Calculated properties

Compound, Space group, Case, Method, Result
CH3CsN2O, P212121, "neutral O vacancy, O-rich", r2SCAN+rVV10, formation energy before relaxation 4.72 eV; change in total magnetic moment 0.0 Bohr magnetons
ordered AlSb0.75As0.25, P-43m, "V_Al (q = 0) center, Al-rich", r2SCAN+rVV10, formation energy before relaxation 3.63 eV